Calculated properties

Task: estimate the PET-MAD-S 1.6 (machine-learned potential) result for ordered Ta1.75Nb0.25Au in I4mm.
Answer: formation enthalpy -0.13 eV per atom

Task: estimate the GGA-PBEsol result for Co2Ir3Al5 in C2/m.
Answer: formation enthalpy -0.80 eV per atom